Computed values

Pt3In (I4/mmm) by PET-OMat-S (machine-learned potential) -> ΔH_f -0.3 eV per atom
Pd3Se4 (No. 12) by GGA-PBEsol -> bulk modulus K 94 GPa
Li2UBr6 (C2/m), (110) surface, 11.3 Å film by HISS -> highest spin magnetic moment among all atomic sites 1.904 μB
MgLaSn (P63/mmc), neutral C interstitial, 36-atom cell by LDA -> D(E) averaged from about 0.4 eV below to about 0.4 eV above E_F 0.470 states/eV per atom
Sc6OsTe2 (No. 189), P(Te) defect, 1-in-6 replacement by HSE06 (remark: doubtful: it includes the strain energy of another functional's geometry) -> substitution energy E_sub -0.6 eV
MgLa2YO (No. 123) by HISS -> D(E) averaged from about 0.4 eV below to about 0.4 eV above E_F 0.679 states/eV per atom
BaSeS (Cc) by LDA -> energy relative to the composition-weighted average of BaS2 and BaSe2 in their C2/c forms 18.72 meV/atom
PtCuAl4(100) surface (No. 12), slab thickness = 13.4 Å by HSEsol (remark: doubtful: it includes the strain energy of another functional's geometry) -> surface energy 1.4 J/m²
ScAs3S6 (No. 11), Sb(As) defect (site 3 of 3), 1-in-12 replacement by rVV10 -> substitution energy E_sub -0.3 eV
Pd2Cu3Ga8 (Cmmm), Zn substituting for Ga (next to 4 Cu, 4 Ga and 2 Pd), 1 in 16 by SOGGA -> D(E) averaged from about 0.4 eV below to about 0.4 eV above E_F 0.314 states/eV per atom
Pd4Cu5(100) surface (No. 139), slab thickness = 8.0 Å by GGA-PBEsol -> WF 4.7 eV
alpha-PbO (No. 129), Mo(Pb) defect, 1-in-16 replacement by MS1 -> total magnetic moment per cell 1.985 μB, highest spin magnetic moment among all atomic sites 1.469 μB
La2Pt3AgSi4 (No. 115), Ge(Si) defect (site 1 of 3), Ge doping level: 12.5% by r²SCAN -> a-axis length 4.340 angstrom, c lattice constant 9.965 angstrom, mean dopant–neighbour distance over the 4 closest atoms 2.511 angstrom, volume change per atom 0.827 %
BeZn3Te3S (No. 160) by r²SCAN -> ΔH_f -0.6 eV per atom
Cs5HBr4 (No. 69), Se(Br) defect (site 2 of 2), 1-in-12 replacement by r²SCAN (remark: doubtful: the run may have ended in a false, metastable or unconverged electronic or spin state) -> total magnetic moment per cell 1 μB, highest spin magnetic moment among all atomic sites 0.635 μB
LiCo6Ge6(10-11) surface (No. 191), slab thickness = 7.5 Å by GGA-PBEsol -> surface energy 1.8 J/m²
K2AgAs (No. 63), Mn(Ag) defect, Mn doping level: 25% by r²SCAN -> a-axis length 10.06 angstrom, length of lattice vector b 7.965 angstrom, c lattice constant 5.965 angstrom, mean dopant–neighbour distance over the 2 closest atoms 2.439 angstrom, volume change per atom 0.525 %
Pd2Ni2Zn3 (No. 166) by MACE-MPA-0 (machine-learned potential) -> ΔH_f -0.3 eV per atom
SrPdBi2O6 (No. 146), Pt(Pd) defect, 1-in-4 replacement by HSE06 (remark: doubtful: it includes the strain energy of another functional's geometry) -> substitution energy E_sub -0.9 eV
Nb3NiS6 (P6322), Ga substituting for Ni, 1 in 4 by r²SCAN -> D(E) averaged from about 0.4 eV below to about 0.4 eV above E_F 0.337 states/eV per atom, spin polarization near the Fermi level 5.63 %, total magnetic moment per cell 5.147 μB, highest spin magnetic moment among all atomic sites 1.216 μB
MgV2O6 (No. 12), Ne(i)^{×} defect, simulation box of 54 atoms by r²SCAN -> calculated maximum bandgap in the neighbourhood of the Fermi energy 2.943 eV, calculated energy gap between occupied and unoccupied states 2.943 eV
WNi6Ga (No. 123) by HSE06 -> D(E) averaged from about 0.4 eV below to about 0.4 eV above E_F 0.528 states/eV per atom
BaSr2Ca3 (No. 123) by r²SCAN -> ΔH_f 0.0 eV per atom
GdPdSb (P63mc) by r²SCAN -> ΔH_f -1.2 eV per atom